Within DFT-HSE06, Sc<sub>5</sub>CuSe<sub>6</sub>S<sub>2</sub> (space group R3m) (-0.5% equibiaxial strain in (0001)) is found to have a calculated band gap of 2.0 eV.